Computed values

With PBEsol+DMFT, we obtain for the double perovskite Ca2NiO6W (010) surface (11.0 Å thin film) a max. long-lived d moment (PM state) of 1.868 μ_B and a largest instantaneous d-electron local moment of 1.910 μ_B.
With DFT (LDA), we obtain for Co2La2Mg (No. 71) an electronic DOS in a window of about ±0.2 eV centered on the Fermi energy of 0.804 states/eV per atom.